First-principles data

formula, space group, theory, result
HfNbTe4, C2/m, r2SCAN+rVV10, Hf 5d partial density of states at the Fermi level per eV per Hf atom 0.49; Nb 4d partial density of states at the Fermi level per eV per Nb atom 1.59; Te 5s partial density of states at the Fermi level per eV per Te atom 0.011; Te 5p partial density of states at the Fermi level per eV per Te atom 0.22
Ga5IrMg, "P4/mmm, no. 123", r²SCAN, 5d orbital population per Ir atom (occupied states) 8.1; occupied Ir 5d band centre relative to E_F -3.49 eV; 4s orbital population per Ga atom (occupied states) 1.1; occupied Ga 4s band centre relative to E_F -6.79 eV; 4p orbital population per Ga atom (occupied states) 2.2; occupied Ga 4p band centre relative to E_F -4.26 eV